HSE06 hybrid DFT gives B2S4Sr (R-3, no. 148) a calculated Eg^dir of 4.028 eV and a directionally averaged hole effective mass (harmonic mean) of 2.084 m0.

SevenNet-0+D3(BJ) (machine-learned potential) gives Cs2K2PSb3Zn4 (Cm, no. 8) (+2.4% uniaxial deformation along [001], cell otherwise fixed) a strain-induced change in total energy of 3.130 meV atom⁻¹ and a uniaxial stress (+ tensile, − compressive) of 1.319 GPa.